{"compound": "tetragonal (P42/nmc) ZrO2 with Al on 12.5% of the cation sites, Ge on 6.25% of the cation sites and compensating vacancies on 3.12% of the O sites", "system": "stress-free, one quasi-random Zr26Al4Ge2O62 cell", "method": "r2SCAN+rVV10", "remark": "the tetragonal cell is distorted, and is tetragonal only on average", "density [g/cm³]": 5.708, "effective polar phonon frequency [cm-1]": 292}